Computed values

compound, system, functional, remark, "average O-Zr back-bond ICOHP before surface modification (bonds that stay intact, surface O that receives 1 added H) [eV]", "mean ICOHP per intact O–Zr back bond in the modified surface, surface O carrying 1 added H [eV]"
"initially bare monoclinic ZrO2(-111), after adsorbing 6.8 HBr per nm²", 1.33 nm² cell, r2SCAN+rVV10, "a rebuilt layer, which a real surface needn't reach; from a provisional projection", -3.96, -3.05